crystal	case	theory	remark	electric quadrupole coupling constant C_Q of the O-17 nucleus [MHz]	quadrupolar asymmetry parameter η_Q
low-density non-crystalline InGaZnO₄ (mass density 5.53 g/cm³)	O atom (bonded to 2 In and 2 Ga at 1.90 to 2.39 Å), defect-free quenched configuration #8	DFT (r2SCAN)	such values missed their lab check; a learned potential made the glass	1.69	0.57